Simulation summary

Crystal & Space group & System & Functional & Result \\
\hline
Ga$_{2}$AlP$_{3}$ & #156 & neutral Al-on-Ga antisite defect (site 3 of 4), 48-atom simulation cell, with respect to the elemental phases & SevenNet-l3i5+D3(BJ) (machine-learned potential) & defect formation energy -0.4 eV \\
AlZr & #187 & (11$\bar{2}$0) facet, thickness t = 6.1 Å & r2SCAN & E$_{vac}$ − E$_{F}$ 3.0 eV \\